crystal; case; method; isotropic ¹³C hyperfine coupling a [MHz]; axial ¹³C hyperfine coupling b (A∥ = a + 2b) [MHz]; net spin on the atom (in its Voronoi cell) [electrons]
4H-carborundum; C interstitial adjacent to an O interstitial defect, 4H polytype, charge +1, spin 1/2, about Cs symmetry, nucleus: C with 1 O at 1.46 Å, 1 C at 1.48 Å and 2 Si at 1.86 Å, 1.48 Å from the atom with the most spin; DD-PBE0 on HSE06 geometries; -19.0; 4.20; 0.039